First-principles data

At the PBEsol ΔSCF on r²SCAN+rVV10 geometries level, a Ga atom (in CH3Ga; bonded to C, and to 3 O of the surface) of the adsorbed product of the step O-H* + O-GaMe2* → (O)2GaMe* + CH4 (earlier: GaMe3 binds at O-H and loses Me as CH4) on am-InGaZnO₄ with a surface OH concentration of 6.9 per nm² (surface coverage 0.86 nm⁻²) (remark: its lab check passed, but had no case like this; one small patch, and a learned potential made the glass; the surface is metastable, as it has a lower form; its calibration, in a metal, may not carry over; the product may have lower forms) shows a BE(Ga 2p3/2) relative to E_vac of the surface prior to adsorption (single-line experimental calibration) of 1121.94 eV.